Task: estimate the r²SCAN-D4//ωB97X-D3(BJ) result for the gas-phase dissociation IrCp(vtms)(CO) → IrCp(vtms) + CO (vtms: vinyltrimethylsilane) (remark: not checked against measurements).
Answer: bond dissociation energy at 0 K 2.54 eV

Q: What does B2GP-PLYP-D3(BJ)//ωB97X-D3(BJ) give for TiCl4(py) → TiCl3(py) + Cl in the gas phase (py: pyridine) (remark: not checked against measurements)?
A: The bond dissociation energy at 0 K is 3.22 eV.

Task: estimate the CCSD(T)//ωB97X-D3(BJ) result for the gas-phase dissociation Al(CH2Ph)Cl2 → AlCl2 + CH2Ph (remark: not checked against measurements).
Answer: bond dissociation energy at 0 K 3.07 eV

Q: What does CCSD(T)//ωB97X-D3(BJ) give for the gas-phase dissociation CoCl2(OMe2) → CoCl2 + Me2O (remark: not checked against measurements)?
A: The bond dissociation energy at 0 K is 0.99 eV.